{"compound": "atomic H adsorbed on α-cristobalite SiO2(101) with 4.9 single silanols per nm²", "system": "coverage 0.61 per nm²", "method": "RPBE-D3//r²SCAN+rVV10", "remark": "the same calculation in r2SCAN+rVV10 missed its lab check", "adsorption energy (negative if bound) [eV]": -0.04, "adsorption energy (against half a free H2 molecule) [eV]": 2.24}